DFT results

Calculations on the (11-20) surface of RbLuOS in R3m (3.7 Å film) with DFT (r2SCAN) yield a theoretical minimum direct band gap of 3.342 eV.
With hybrid DFT (HSE06), we obtain for the (110) surface of thortveitite-type Mg<sub>2</sub>As<sub>2</sub>O<sub>7</sub> (5.2 Å slab) (remark: doubtful: the cells may differ in a second way, such as a distortion that only some of them made, so their differences needn't come from the stated change) a theoretical minimum direct band gap of 4.942 eV.